- InAl3P2As2 (Pmm2), +3% biaxial strain in the (010) plane: PBEsol (remark: doubtful) static dielectric constant 13
- GaAlN2 (P3m1): PBEsol static dielectric constant 9
- LaH2F (P6/mmm), -3% uniaxial strain parallel to [11-20]: r2SCAN static dielectric constant 14
- GaAlO3 (R32), +1% biaxial strain parallel to (0001): PBEsol static dielectric constant 13